Simulation summary

CeSCl [Pbca] / r²SCAN+rVV10 / dNN(Ce–S) 2.81 Å / dNN(Ce–Cl) 2.90 Å
Ca3Pd2Cu7 [R-3m] / DFT-r2SCAN / shortest Cu–Cu distance 2.56 Å / dNN(Pd–Cu) 2.59 Å / dNN(Ca–Cu) 2.95 Å / dNN(Ca–Pd) 2.97 Å
TaSb2 [C2/m] / DFT-r2SCAN / shortest Sb–Sb distance 2.80 Å / dNN(Ta–Sb) 2.85 Å
BaSr3Mg8 [R3m] / DFT-r2SCAN / shortest Mg–Mg distance 3.21 Å / dNN(Sr–Mg) 3.76 Å / dNN(Ba–Mg) 3.80 Å